First-principles data

LAK on r2SCAN geometries run on amorphous gallium zinc oxide with an atomic Ga:Zn ratio of 2:1, Ga atom (bonded to 4 O; 3.98 Å from the defect) at interstitial H (charge -1; as H on metal; nearest metals Zn at 1.6 Å, Ga at 1.8 Å, Ga at 2.9 Å, Zn at 3.1 Å and Zn at 3.2 Å) (remark: such values missed their lab check; a learned potential made the glass; usually not the lowest form at this charge) finished: quadrupole coupling C_Q of ⁷¹Ga = -16.1 MHz
r²SCAN run on amorphous multicomponent oxide with In, Ga and Zn cations in a mole ratio of 3:2:1, O atom (neighbours Ga at 1.83 Å (which has 4 O), Zn at 2.00 Å (5 O), In at 2.38 Å (6 O), In at 2.38 Å (5 O); 2.33 Å from the defect) at an O vacancy (charge +2; the missing O was bonded to 1 In, 1 Ga and 2 Zn; nearest metals Ga at 2.3 Å, Zn at 2.3 Å, Zn at 2.5 Å, In at 2.6 Å and Zn at 3.1 Å) (remark: such values missed their lab check; a learned potential made the glass; the sign means little, as η is near 1) finished: quadrupole coupling C_Q of ¹⁷O = 3.45 MHz, field-gradient asymmetry η = 0.86
HISS run on alpha-Al2O3 (R-3c, rhombohedral), tin atom occupying an aluminum lattice site (Sn_Al), M_tot = 0 μ_B at q = +1, M_tot = 1 μ_B at q = 0 (remark: one charge is never the lowest (negative U); such values missed their lab check) finished: relaxation energy (charge +1, from the geometry of charge 0) = 1.97 eV, Huang Rhys factor (charge +1, from the geometry of charge 0) = 38, effective phonon energy (charge +1, along the +1/0 configuration coordinate) = 46 meV, relaxation energy (charge 0, from the geometry of charge +1) = 2.01 eV, Huang Rhys factor (charge 0, from the geometry of charge +1) = 39, effective phonon energy (charge 0, along the +1/0 configuration coordinate) = 46 meV
LAK on r2SCAN geometries run on amorphous Ga2O3, O atom (bonded to 3 Ga at 1.82 to 1.96 Å), defect-free, quenched sample 6 (remark: such values missed their lab check; a learned potential made the glass) finished: quadrupole coupling C_Q of ¹⁷O = 4.31 MHz
HSE run on N_O near the SiO2/Si3N4 interface, site in the amorphous SiO2 film, 0.3 Å off interface 2, CN = 2 (Si) (remark: one site in one model) finished: net spin moment (charge state -1) = 0.00 μB, length of the N atom's shortest bond, to Si (charge state -1) = 1.658 Å, intrinsic atomic orbital (IAO) charge of the N atom (charge state -1) = -1.15 e
RPBE ΔSCF on r2SCAN+rVV10 geometries run on pristine Al(111), O atom (bonded to C; one of 2 alike) of intact adsorbed CoCp(CO)2, at a coverage of 0.91/nm² (remark: its lab check passed, but had no case like this; partly dissociated, with a bond stretched by over 18%) finished: core-level O 1s binding energy (from the Fermi level, calibrated to one measured line) = 532.43 eV
r2SCAN on HSE06 geometries run on monoclinic ZrO2 (P21/c), Cl on O's site next to a vacancy of O, charge 0, spin 1/2, on the O site with 3 Zr at a mean 2.09 Å and the O site with 3 Zr at a mean 2.09 Å, about C1 symmetry, nucleus: Zr with 5 O at 2.11 to 2.34 Å and 1 Cl at 2.42 Å, with the most spin (remark: hardly checked against measurements for such a metal; much of the isotropic part may be the PAW potential's error; the isotropic part is numerically unsure by about 3 MHz; the orbital term is left out, and may be large; the isotropic part lacks core polarization; in a test radical the isotropic part was over 25% off the all-electron value) finished: isotropic ⁹¹Zr hyperfine coupling a = 22.8 MHz
transition-state theory on r2SCAN+rVV10 run on a-Zn2SiO4, reaction Si-O + CH3OH → Si-OCH3 + H-O of one molecule with one Si-O bond, for cleavage of one typical Si–O bond of length 1.66 Å, Si center bound to 4 O, departing O bound to 2 Si and 1 Zn, angles at O of 120° and 121° to the bond (remark: not checked against measurements; a learned potential made the glass; other bonds change too; may be several orders of magnitude too high; the search is unsure in glasses with a metal; includes a lasting rearrangement of the glass; a higher saddle may lie on the way; no tunnelling or back reaction) finished: log10 of the rate per bond in s⁻¹ (in equilibrium with the gas at 1 bar, 25 °C) = -51.6
optB88-vdW//rev-vdW-DF2 run on reaction Ti(N(CH3)2)3(Cp)* → Ti(cyclo[CCHCHCHCH])(N(CH3)2)3* + H* on Si/Ti-terminated C54-TiSi2(131) (axes a < b < c) (remark: the same calculation in rev-vdW-DF2 missed its lab check; an adsorbate's ring lies on the surface, and has nearly left its metal; the barrier may be too low, as DFT didn't follow the whole path) finished: activation barrier from the adsorbed reactant = 0.17 eV
HSE06-D3(BJ)//r2SCAN+rVV10 run on H-terminated Si(100)-(2×1) (one H per dimer atom), etch step (*Si)2(*SiH)SiH + H(g) → (*Si)2SiH2 + *SiH (H• breaking the Si-Si dimer bond; doped with P; P in place of a subsurface Si, two bonds from the site), in-plane cell area of 1.18 nm² (remark: for very heavy doping, and the dopant's effect is uncertain by about 0.1 eV; its k-points omit Γ, so the gap may be too wide) finished: computed gap of the thin slab with its surface states (with the products adsorbed) = 1.41 eV
LC-ωPBE-D3(BJ)/SMD//B3LYP-D4 run on reaction of H3PO4 with Ge(OH)3–OSiH3 (model compound for oxidized SiGe) that cleaves the Ge–O linkage in aqueous solution, 6 extra explicit H2O, [etchant] = 1 M, associative pathway (remark: this method missed its lab check) finished: Gibbs energy barrier at 25 °C (largest rise from the reactants or any minimum reached first) = 52.8 kJ/mol, log10 of the Eyring rate per bond in s⁻¹ (25 °C, 1 mol/L of etchant) = 3.5
r2SCAN+rVV10 run on a-TiSi2O6, one He atom, guest in the most stable position of one cell, its centre 3.2 Å from the nearest atom of the empty glass, nearest guest–host pair He–O at 3.20 Å (remark: not checked against measurements; a learned potential made the glass) finished: solution energy (from the free gas, negative if bound) = -0.05 eV, zero-point correction to the solution energy = 0.01 eV